DFT results

| Formula | Symmetry | System | Method | Volume per atom [Å^3/atom] |
|---|---|---|---|---|
| CuZr₂AsP | #156 | (2+2) SL | PBEsol | 16.8 |
| NaLiTa₂O₆ (sodium lithium tantalum oxide) | #146 | (1+1) SL | PBEsol | 11.3 |